Calculated properties

In9RbCs2 [#119] was studied in DFT (PBEsol), where its energy of mixing from CsIn3 and RbIn3 in the I-4m2 structure equals -1.912 meV/atom.